Computed values

According to r²SCAN+SOC, Sn$_{2}$MoWO$_{10}$ (Pm, #6) (remark: doubtful: the cell and its end members may not have kept one structure) has an alloy formation enthalpy from the Pmc21 parent compounds SnWO$_{5}$ and SnMoO$_{5}$ of 0.585 meV per atom.